Calculated properties

crystal, symmetry, case, theory, formation energy [eV]
hexagonal GaPdSc, P6̄m2, "neutral vacant palladium site, 36-atom cell, from the pure elements", SevenNet-0 (machine-learned potential), 1.9